Calculated properties

We ran r2SCAN+rVV10 on O-deficient, La-doped monoclinic ZrO2 (P21/c), 6.25% of cation sites holding La and 1.56% of O sites empty for charge neutrality (Zr30La2O63 SQS supercell, one configuration, matched to the polar phase's (001) plane at -3% biaxial strain, own lowest-energy orientation) and found that its density is 6.128 g cm⁻³ and its effective polar-mode frequency is 356 cm⁻¹.
We ran HSE06 on r2SCAN geometries on an O atom (bonded to 2 Ga and 1 Zn; 2.69 Å from the defect) at interstitial H (charge -1; as H on metal; nearest metals In at 1.8 Å, Ga at 2.0 Å, Ga at 2.6 Å, Zn at 2.8 Å and In at 3.4 Å) in amorphous oxide with a metal composition of In:Ga:Zn = 5:1:3 (remark: such values missed their lab check; a learned potential made the glass; usually not the lowest form at this charge) and found that its ¹⁷O QCC (C_Q) is 4.85 MHz.
When an O atom (neighbours Ga at 1.94 Å (which has 5 O), Ga at 2.01 Å (5 O), Ga at 2.04 Å (6 O), Ga at 2.04 Å (5 O)) in amorphous Ga2O3 (defect-free, quenched sample 4, 1 eV broadening, energy scale calibrated to ZnO's measured peak) is calculated with r2SCAN with a full core hole (remark: such values missed their lab check; a learned potential made the glass), the O K-edge absorption onset at a cross section of 0.25 Mb is 532.68 eV, the centre of gravity of the oxygen K-edge X-ray absorption spectrum over 528–548 eV is 539.07 eV, the position of the 1st of 2 absorption peaks at the O K edge is 534.5 eV and the O K-edge absorption peak energy (2nd of 2 peaks) is 541.0 eV.
We ran r²SCAN on La-substituted wurtzite Al0.75Sc0.25N (8.33% cation-site substitution) ((0001) film, +1% epitaxial strain, one Al32Sc12La4N48 SQS supercell) (remark: not checked against measurements) and found that its a lattice parameter is 3.329 angstrom and its unit-cell parameter c is 5.055 angstrom.
When a surface O atom (bonded to 3 Hf; 3.3 Å below the adsorbate-free surface's top heavy atom; one of 2 alike) beside intact adsorbed Hf(NMe2)4 on fluorinated monoclinic HfO2(-111) with a surface F density of 18.3 × 10¹⁴ cm⁻² (surface concentration Γ = 0.76 nm⁻²) is calculated with HSE06 ΔSCF on r2SCAN+rVV10 geometries (remark: its lab check passed, but had no case like this; the surface is metastable, as it has a lower form; a bond of the surface opens), the O 1s core-level binding energy (CLBE, from the surface's pre-adsorption vacuum level, aligned to one measured peak) is 537.62 eV and the EB(O 1s) − EB(substrate O 1s) is -0.32 eV.
When Nb(NMe2)5 adsorbed on hydroxylated α-Al2O3(0001), with 15.3 bridging OH per nm² (coverage 0.73 per nm², intact) is calculated with ωB97M-V//r2SCAN+rVV10 (remark: not checked against measurements), the E_ads (negative for stable adsorption) is -0.98 eV.
When a P4mm PbTiO3(001) slab between two SrO-terminated SrVO3(001) electrodes held at the same potential (single-domain TiO2-terminated slab, 17 cation layers thick, cubic perovskite SrVO3 constrained to the slab's in-plane lattice, abrupt contacts) is calculated with PBEsol with a finer k-mesh on r2SCAN+rVV10 geometries (remark: the same calculation in r2SCAN+rVV10 missed its lab check; sensitive to spin; carriers spilled into the film in r2SCAN+rVV10, so barriers and fields reflect a pinned band edge, not the interface; includes any change in the interface's bonding), the ΔφBn on switching P from pointing toward the electrode to pointing away from it is 1.15 eV.
When an ordered monolayer of the phosphonic acid C12H27O3P (R-PO(OH)2 → RPO3H* + ½ H2, R = dodecyl) on bare Cu(111) surface (molecules packed at 3.64 per nm², 1 to a cell) is calculated with optB88-vdW on rev-vdW-DF2 geometries (remark: not checked against measurements), the SAM formation energy per molecule vs the unfunctionalized surface and gas-phase precursor (negative if exothermic) is -2.75 eV.
We ran r²SCAN on a substitutional Mo impurity in cubic Nb (space group Im-3m) (remark: not checked against measurements) and found that its heat of solution of Mo from bulk molybdenum is -0.22 eV.
We ran HSE06 on r2SCAN+rVV10 geometries on La,Ge-codoped polar orthorhombic (Pca2_1) Hf0.5Zr0.5O2 with La on 6.25% and Ge on 3.12% of the cation sites and compensating vacancies on 1.56% of the O sites (all stresses relaxed to zero, one SQS model Zr15Hf14La2GeO63, homogeneous (not domain-wall) switching with polar and spacer layers swapped) (remark: includes an atom's hop to another site) and found that its computed energy gap (at the transition state) is 5.26 eV.
When an O atom (neighbours Ga at 1.86 Å (which has 3 O), Ga at 1.96 Å (4 O), In at 2.17 Å (6 O), Zn at 2.34 Å (5 O); 3.02 Å from the defect) at an O vacancy (charge +1; the missing O was bonded to 1 In, 2 Ga and 1 Zn; nearest metals Ga at 1.8 Å, Zn at 2.3 Å, Ga at 2.4 Å, In at 2.5 Å and Ga at 3.6 Å) in amorphous oxide with a metal composition of In:Ga:Zn = 1:2:1 is calculated with HSE06 on r2SCAN geometries (remark: not checked against measurements; a learned potential made the glass; this form is never the stable one in HSE06), the oxygen-17 isotropic hyperfine coupling (HFC) is -40.3 MHz, the principal ¹⁷O hyperfine coupling constant of smallest magnitude is -29.1 MHz, the intermediate-magnitude ¹⁷O A-tensor principal component is -29.4 MHz and the largest-magnitude principal component of the oxygen-17 hyperfine interaction is -62.4 MHz.
We ran HSE06 (partly with r2SCAN force constants) + T-matrix and Boltzmann transport on interstitial Zn in zinc-blende GaAs (space group F-43m) (charge +2, no free-carrier scattering, 1e20 defects/cm³, 300 K, relaxation-time approximation) (remark: the same calculation in r2SCAN missed its lab check on dopants that give free carriers; the defect's scattering is probably a little low) and found that its phonon frequency f_50 at 50% of the accumulated κph is 1.3 THz and its MFP at the 50% point of the phonon thermal conductivity accumulation function is 280 nm.